First-principles data

r2SCAN run on K2CuP2O7 (P-421m) finished: energy above hull = 0.0 meV/atom, cohesive energy = 4.89 eV/atom, density = 2.94 g/cm³
r²SCAN+U run on Ba2NdMoO6 (P-1) (remark: 4f levels left out) finished: energy above hull = 4 meV/atom, density = 6.47 g/cm³, net moment without 4f moments = 0.00 μB per formula unit